Calculated properties

With ωB97M-V/SMD//B3LYP-D4, we obtain for the first transition state in the aqueous cleavage of the Ge-H bond of Ge(SiH3)3-H (a cluster model of SiGe) by NH2O⁻ (3 further explicit waters, etchant at 1 mol/L, associative path; at this point: Ge-O forms) a Ge-H Wiberg bond order (bond to the leaving group) of 0.94, an intrinsic atomic orbital charge on the central Ge of 0.01 e, an intrinsic atomic orbital charge on the leaving H of -0.07 e and a Ge-O Wiberg bond order (forming bond) of 0.11.